First-principles data

Calculations on CsAuICl2 in Fmmm, No. 69 with MACE-MPA-0 (machine-learned potential) (remark: doubtful: the cell and its end members may not have kept one structure) yield an energy relative to the composition-weighted average of CsAuCl3 and CsAuI3 in their I4/mmm forms of 7.457 meV atom⁻¹.